First-principles data

[r2SCAN] InGaP₂(110)/Sc₃Si₅ interface: interfacial energy = 0.02 J m⁻²
[r2SCAN] β-Ga₂O₃(2̄01)/FeB₄ interface: interfacial energy = 0.26 J m⁻²
[r2SCAN] InGaP₂(001)/AuAl₂ interface: interfacial energy = 0.71 J m⁻²
[r2SCAN] Pt7Cu on Ge(111): interfacial energy = -1.25 J m⁻²
[r2SCAN] RuGa on GaAs(001): interfacial energy = 0.94 J m⁻²
[r2SCAN] RhAs on AlGaN2(000-1): interfacial energy = 1.60 J m⁻²
[r2SCAN] VNi2 on InP(001): interfacial energy = 0.16 J m⁻²
[r2SCAN] 3C-SiC(001)/AuAl₂ interface: interfacial energy = 1.66 J m⁻²
[r2SCAN] 6H-SiC(0001)/CaSi interface: interfacial energy = 1.95 J m⁻²
[r2SCAN] InGaP₂(001)/VSn₂ interface: interfacial energy = 0.77 J m⁻²
[r2SCAN] ZnO(101̄0)/CrB interface: interfacial energy = 2.45 J m⁻²
[r2SCAN] 6H-SiC(0001̄)/VH₂ interface: interfacial energy = 1.14 J m⁻²